Simulation summary

LDA gives Ta₃AlC₂ MAX phase a density of states within about 0.4 eV of the Fermi level of 0.177 states/eV per atom.
HSE gives the (11-20) surface of Sc6TaO12 [R-3] (9.2 Å film) an electron affinity of 1.55 eV.
r²SCAN predicts that the NbPd(101) surface [P4/mmm] (film thickness 6.9 Å) has a surface energy of 2.10 J/m².
optB88-vdW predicts that Na_Ca in CaCuPtGe₂ [I4̄m2] (1 out of 5) (remark: doubtful: it includes the strain energy of another functional's geometry) has a substitution energy of 1.61 eV.
GGA-PBEsol predicts that HfZrMoIr [F4̄3m] has a volume of 17.2 Å³ per atom.
BLYP gives neutral Vac_K in K₂ZnTe₂ [C2/c] (30-atom simulation cell, with respect to the elemental phases) (remark: doubtful: it includes the strain energy of another functional's geometry) a defect formation energy of 2.54 eV.
GGA-PBEsol predicts that Fe₇InN₂ [Fm3̄m] has a bulk modulus of 97 GPa.
GGA-PBEsol gives the (110) facet of NdCrO₄ (neodymium chromate(V)) [I4₁/amd] (film thickness 5.1 Å) a surface energy of 0.60 J/m².